crystal; symmetry; case; method; remark; surface energy per unit area [J/m2]
HfZr4N6(001) slab; Cmcm, #63; -; r2SCAN; -; 1.38
BaSi2O5(11-1) slab; P2_1/c, #14; -; r2SCAN; -; 0.87
Li6MgZnP(0001) slab; P3m1, #156; -; r2SCAN; -; 0.54
CuAlS2(01-12) slab; P3m1, #156; -; r2SCAN+rVV10; -; 0.58
K5NbO5; C2/c; (021) surface; r2SCAN; perhaps lowered by a distortion; 0.42
TbYB4(10-12) slab; P6/mmm, #191; -; r2SCAN+rVV10; -; 2.03
GdCuHg7Zn7Se8S8(11-2) slab; Cm, #8; -; r2SCAN+rVV10; -; 0.50
Lu3Ag2Zn2(105) slab; I4/mmm, #139; -; r2SCAN; -; 1.38